First-principles data

amorphous InGaZnO4 (cooled at 270 K/ps), O atom (bonded to 2 Ga and 1 Zn; 3.44 Å from the defect) at an O vacancy holding two H (charge 0; as two H on metals; the missing O was bonded to 2 In, 1 Ga and 1 Zn; nearest metals Ga at 1.8 Å, In at 2.2 Å, In at 2.3 Å, Zn at 2.3 Å and In at 3.6 Å); r²SCAN (remark: not checked against measurements; a learned potential made the glass; with the core hole its sign may differ); O 1s binding energy shift in the initial-state approximation, relative to the O mean in the pristine film 0.24 eV; O 1s binding energy shift without final-state effects, relative to the same atom in the absence of the defect -0.04 eV